| Crystal | System | Functional | Remark | ΔE_vac (adsorbate-covered minus adsorbate-free surface) [eV] |
|---|---|---|---|---|
| α-cristobalite SiO2(101) slab with single (Q3) silanols at a coverage of 4.9 nm⁻² | adsorbed product of the step O-SiMe3* + SiH2Cl2 → O-SiH2Cl* + SiMe3Cl (earlier: SiMe3(NMe2) binds at O-H and loses NMe2 as HNMe2), areal coverage of 0.61 per square nanometer | r2SCAN on r2SCAN+rVV10 geometries | the product may have lower forms | -0.21 |